{"compound": "ordered Ga0.5Al0.5Sb", "space_group": "P-4m2", "system": "Ag in an interstitial position, an ordered alloy", "method": "HSE06", "nearest-neighbour Ag–Ga distance, charge state +1 [angstrom]": 2.75}